GGA-PBEsol gives Be2Cu [Fd-3m] a formation energy from the elements of -0.15 eV/atom.

GGA-PBEsol predicts that YTaN2O [Pmc21] has a formation energy from the elements of -2.04 eV/atom.

HSE06+D3(BJ) predicts that rhombohedral AsSeBr [R3m] has a formation energy from the elements of -0.35 eV/atom.

r2SCAN meta-GGA gives CuAg [Fd-3m] a formation energy from the elements of 0.15 eV/atom.